Computed values

bare (110) face of GaAs, O atom (in ClMoO2; bonded to Mo, and to Ga of the surface; one of 2 alike) of the adsorbed product of the step MoO2Cl2 → MoO2Cl* + Cl*, coverage 0.74 per nm² by PBEsol ΔSCF on r²SCAN+rVV10 geometries (remark: its lab check passed, but had no case like this; the product may have lower forms; less sure, as electrons probably drifted into a level that the hole pulls down) -> core-level O 1s binding energy (from the vacuum level of the adsorbate-free surface, calibrated to one measured line) 536.07 eV
gaseous W(NtBu)2(OtBu)2 by PBE0-D3(BJ) -> dipole moment 0.86 D, HOMO energy -6.20 eV, calculated HOMO-LUMO gap 5.92 eV, zero-point energy 1325.6 kJ/mol, standard entropy at 298 K 757 J/(mol K), harmonic wavenumber of the strongest infrared band 1010 cm-1
gas-phase dissociative electron attachment e⁻ + Mg(tBu)Cl → MgCl + tBu⁻ by CCSD(T)//ωB97X-D3(BJ) (remark: not checked against measurements) -> thermochemical threshold energy at 0 K 2.16 eV
bare α-Al2O3(0001), reaction Al* + WF6(g) → [1 W in Al's place, with 3 F adsorbed]* + AlF3(g) at a top Al atom (originally bonded to 3 O), 1.37 nm² cell by ωB97M-V//r²SCAN+rVV10 (remark: not checked against measurements; the new atom lies far from the old one's site) -> reaction energy of the conversion -3.88 eV
reaction Ru(CH2CHCHCH2)(CO)3(g) + H2(g) → Ru(s) + 2 C2H4(g) + 3 CO(g) by CCSD(T) with measured sublimation enthalpies -> reaction enthalpy at 298 K 1.69 eV
hydrogen-terminated 4H-SiC(0001) surface with bilayer-high steps, band of the C-H stretch of CH bonded to three Si (2 modes per cell) at the reacting site before the step H* + H* → H2(g) (at two neighbouring atoms of a step's edge (C-H and C-H); with very narrow terraces), 2.6 nm² cell by rev-vdW-DF2 -> mean length of the stretching bonds 1.109 Å
initially bare Mo(100), after adsorbing 7.6 N per nm², reaction NH3(g) → N(surface) + 3/2 H2(g), 0.79 nm² cell by r²SCAN+rVV10 (remark: this method missed its lab check; r2SCAN+rVV10's magnetism here may be an artefact) -> mean reaction energy (from zero up to this coverage) -1.22 eV
InGaZnO4 in a low-density amorphous state at 5.24 g/cm³, In atom (neighbours O at 2.06, 2.08, 2.16, 2.16 and 2.23 Å; nearest metal In at 3.21 Å; 4.41 Å from the defect) at an O vacancy (charge +1; the missing O was bonded to 1 In and 2 Zn; nearest metals Zn at 2.0 Å, In at 2.2 Å, Zn at 2.9 Å, Ga at 3.1 Å and Ga at 3.3 Å) by LAK on r²SCAN geometries (remark: a learned potential made the glass; it may ionize in a larger cell; this form is never the stable one in HSE06) -> net s spin on the atom (in its PAW sphere) 0.007 electrons, net p spin on the atom (in its PAW sphere) 0.000 electrons, net d spin on the atom (in its PAW sphere) 0.000 electrons
hybrid organosilica glass (SiCOH) with CH2 substituted for one in four bridging oxygens (simulation cell Si32C16O48H32), one NH3 molecule, at one cell's lowest site, centred 2.43 Å from the nearest atom of the undisturbed glass, closest contact H to O 2.31 Å, at rest by r²SCAN+rVV10 (remark: the glass is a bond-switching model) -> Bader charge of the molecule 0.02 e, longest bond length in the molecule 1.021 Å, largest displacement of an atom of the glass 0.16 Å, strain energy of the glass 0.02 eV
gas-phase CF3⁺ formation via e⁻ + C5F10O → CF3CFC(O)CF3 + CF3⁺ + 2e⁻, parent molecule: perfluoro(3-methyl-2-butanone) by ωB97M-V//ωB97X-D3(BJ) -> thermochemical threshold energy at 0 K 12.32 eV
[Y(H2O)8]3+ in water, square antiprismatic, singlet by B3LYP-D4/C-PCM with 12 explicit outer waters -> mean bond length from Y to water 2.410 Å, mean number of hydrogen bonds donated to the outer waters 14, mean number of hydrogen bonds accepted from the outer waters 3.5
8-formula-unit anatase TiO2 cell containing 2 B_Ti and 1 oxygen vacancy (V_O), lowest arrangement found, stress-free, space group P1, the ideal anatase cell's axes a ≤ b, single domain at 0 K and fixed strain by r²SCAN+rVV10 with PBEsol's Born charges and ε∞ (remark: this method missed its lab check; the anatase cell is probably only metastable) -> permittivity between fields of ±1 MV/cm (along a) 37.6, polarization induced by 1 MV/cm (along a, in the stiffer sense) 3.17 μC/cm², energy density stored at 1 MV/cm (along a, in the stiffer sense) 1.56 J/cm³, polarization induced by 1 MV/cm (along a, in the softer sense) 3.31 μC/cm², energy density stored at 1 MV/cm (along a, in the softer sense) 1.65 J/cm³
wurtzite GaN in P63mc, As on N's site next to a vacancy of Ga, charge -2, spin 1/2, about Cs symmetry, nucleus: Ga with 4 N at 1.87 to 1.97 Å, 3.38 Å from the atom with the most spin, mean of 2 alike by r²SCAN on HSE06 geometries (remark: the isotropic part lacks core polarization; in a test radical the isotropic part was over 25% off the all-electron value) -> isotropic ⁶⁹Ga hyperfine coupling a -23.2 MHz, axial ⁶⁹Ga hyperfine coupling b (A∥ = a + 2b) -0.29 MHz
[TiO(H2PO4)2(H2O)3] species in an aqueous medium, distorted octahedral, singlet, ligand bound by 2 phosphoryl O, protonated at phosphoryl O ×4; ligand, in any protonation state: phosphate by ωB97M-V/SMD//B3LYP-D4 with no outer waters -> intrinsic atomic orbital charge on Ti 1.40 e, mean intrinsic atomic orbital charge per H2PO4 ligand -0.58 e, mean intrinsic atomic orbital charge per water ligand 0.13 e, intrinsic atomic orbital charge on the oxo ligand -0.63 e, intrinsic atomic orbital charge on the most positive H 0.450 e
clean (110) facet of W, reaction HfCp(NMe2)3 → C11H22HfN3* + H* (by C-H scission; HfCp(NMe2)3 = (cyclopentadienyl)tris(dimethylamido)hafnium) at a full inhibitor layer of acetic acid (bound by AcOH → C2H3O2* + ½ H2; 7.4 per nm²), less one molecule per cell,, 1.48 nm² cell, gas at 10 Pa by transition-state theory on rev-vdW-DF2//r²SCAN+rVV10 (remark: not checked against measurements; a product has no bond to the surface, and might desorb; assumes that the H is carried off; with estimated vibrations) -> log10 of the net rate per site in s⁻¹, ignoring competing reactions (150 °C) -31.3, log10 of the net rate per site in s⁻¹, ignoring competing reactions (250 °C) -26.7, log10 of the net rate per site in s⁻¹, ignoring competing reactions (350 °C) -23.5
zero-bias junction of w-Al0.67Sc0.33N(0001) with Ti-terminated TiN(111) on both sides, 8 cation planes thick, ordered alloy with zigzag chains of the rarer cation, rock-salt TiN strained to fit the film, single domain, with 1/3 N added for each outermost cation at its top interface, polarized toward the top interface by r²SCAN+rVV10 (remark: not checked against measurements; the electrode is strained by up to 5.6%) -> out-of-plane electric field in the film (negative if it opposes the polarization) 5.6 MV/cm
cubic IrAl intermetallic in No. 221, slip along [001] on the (100) plane by r2SCAN meta-GGA (remark: not checked against measurements) -> unstable stacking fault energy (relaxed only along the normal) 1549 mJ/m², fraction of the slip at the energy's maximum (relaxed only along the normal) 0.5, greatest restoring stress (relaxed only along the normal) 22.50 GPa
gaseous P(NH2)⁻, anion of: amidophosphorus by ωB97M-V//ωB97X-D3(BJ) -> ground-state spin multiplicity 2
methylated amorphous SiO2 with 2.8 Si-CH3/nm² and 1.4 OH/nm² (model of SiOCH), reaction OH* + Hthd → thd* + H2O (Hthd = 2,2,6,6-tetramethyl-3,5-heptanedione (enol)), 1.45 nm² cell, gas at 10 Pa by transition-state theory on ωB97M-V//r²SCAN+rVV10 (remark: r2SCAN+rVV10 missed its lab check on sticking probabilities; a higher saddle may lie on the way; one patch of a glass that a learned potential made; the slab may have a lower form) -> log10 of the net rate per site in s⁻¹, ignoring competing reactions (150 °C) -12.1, log10 of the net rate per site in s⁻¹, ignoring competing reactions (250 °C) -10.4, log10 of the net rate per site in s⁻¹, ignoring competing reactions (350 °C) -9.2, log10 of the net rate per site in s⁻¹, ignoring competing reactions (450 °C) -8.3
polar Pca2₁ phase of ZrO2 with 6.25 cat.% Sc and compensating vacancies on 1.56% of O sites, (001) film at +3% biaxial strain, one quasi-random Zr30Sc2O63 cell by r²SCAN+rVV10 -> effective coordination number of Sc 5.7, mean bond length of Sc 2.142 Å, effective coordination number of Zr 6.4, mean bond length of Zr 2.154 Å, effective coordination number of O 3.2, mean bond length of O 2.154 Å
clean (111) facet of Cu, reaction C4H10O3P* + H2 → BuPO3H2 + H* at a full inhibitor layer of butylphosphonic acid (bound by BuPO3H2 → PC4H10O3* + ½ H2; 5.4 per nm²), 1.48 nm² cell by optB88-vdW//r²SCAN+rVV10 (remark: r2SCAN+rVV10 missed its lab check on layers' densities and losses; includes a rearrangement of the surface; other bonds change too; the saddle may be that of another motion; the top comes before the co-reactant splits) -> activation barrier (from the adsorbed state) 1.02 eV
gas-phase dissociative ionization e⁻ + Si(iPr)F3 → SiF3 + iPr⁺ + 2 e⁻ by B2GP-PLYP-D3(BJ)//ωB97X-D3(BJ) (remark: not checked against measurements) -> thermochemical threshold energy at 0 K 11.27 eV
an isolated pair of neutral B and Br atoms, lowest electronic state found, relative to the separate atoms by scalar-relativistic MP2 (remark: not checked against measurements) -> interaction energy (1.5 Å apart) -2.317 eV, interaction energy (1.6 Å apart) -3.637 eV
hydrolytic Si–N scission mediated by aqueous H2SO4 in a Si(OH)3-N(SiH3)2 cluster representing silicon nitride, 3 further explicit waters, etchant at 1 mol/L, its parts already together, an alternative to the lowest path found, associative path by PBE0-D3(BJ)/SMD//B3LYP-D4 (remark: this method missed its lab check; ωB97M-V's Si-N barriers are far below those from measured etch rates) -> Gibbs energy barrier at 25 °C (largest rise from the reactants or any minimum reached first) 55.4 kJ/mol
180° domain wall lying on (10-10) in R3c LiTaO3, the X wall, at -1% biaxial strain across the polar axis by r2SCAN meta-GGA -> wall width 2ξ of a tanh profile 2.1 Å
conversion of H2* + Cl* to HCl* + H* over PtSi(011) with Si termination (b the shortest axis, c the longest) by harmonic transition-state theory on RPBE//rev-vdW-DF2 -> log10 of the forward rate constant in s⁻¹ (200 °C, per site at unit coverages) -2.6, log10 of the forward rate constant in s⁻¹ (300 °C, per site at unit coverages) -0.5, log10 of the forward rate constant in s⁻¹ (400 °C, per site at unit coverages) 0.9, log10 of the backward rate constant in s⁻¹ (300 °C, per site at unit coverages) 7.8
a-In–Ga–Zn–O with cation ratio In:Ga:Zn = 2:1:1, O atom (bonded to 3 In; to 4 In without the defect; 3.77 Å from the defect) at an O vacancy holding one H (charge -1; as H on metal; the missing O was bonded to 3 In and 1 Ga; nearest metals In at 1.8 Å, In at 2.4 Å, Ga at 2.6 Å, In at 3.5 Å and In at 3.6 Å) by r2SCAN meta-GGA (remark: such values missed their lab check; a learned potential made the glass; it may ionize in a larger cell; metals trap two of the electrons, and in HSE06 such forms are almost never as stable as charge +1; includes a lasting rearrangement of the glass) -> quadrupole coupling C_Q of ¹⁷O 3.36 MHz, field-gradient asymmetry η 0.69
Mn-doped Ir(111) (one substitutional dopant, site 2.2 Å below the surface) by rev-vdW-DF2 (remark: this method missed its lab check on pure metals) -> substitution energy (Mn taken from a free Mn atom, Ir returned to solid Ir) -4.83 eV, segregation energy (from the like site 4.4 Å deep, negative if this site is favored) -0.32 eV
gas-phase oxidative addition Rh(EtCp) + NH3 → RhH(EtCp)(NH2) by ωB97M-V//ωB97X-D3(BJ) (remark: this method missed its lab check on activation energies) -> activation enthalpy at 298 K (from separated reactants, singlet path) 25.5 kJ/mol
orthorhombic LaPt intermetallic in No. 63 by LAK (remark: not checked against measurements) -> Fermi surface area summed over both spins 27.6 Å⁻², mean Fermi velocity 6.39 ×10⁵ m/s, density of states at the Fermi level 0.734 states/(eV atom)
Si(100)-(2×1):Cl with Cl–Si–Si–Cl dimers, surface Cl atom (bonded to Si; level with the surface's top heavy atom; one of 8 alike) by HSE06 ΔSCF on r²SCAN+rVV10 geometries -> core-level Cl 2p3/2 binding energy (from the vacuum level, calibrated to one measured line) 204.56 eV
hcp Ti(0001) / Si-terminated fluorite CoSi2(111) junction, listed from the bottom up, matched at 12:7 surface cells, strained by up to 1.1%, each crystal's close-packed rows turned from the last one's by 11° by LDA + Landauer transport (remark: the same calculation in r2SCAN missed its lab check on sharp joins of pure metals; an idealized interface; may not be converged; its magnetic state is unsure) -> specific resistance 2.63 fΩ m², mean electron reflection probability (incident from the lower Ti) 64.9 %, mean electron reflection probability (incident from the upper CoSi2) 69.0 %, Landauer conductance per area 0.2544 ×10¹⁵ S/m²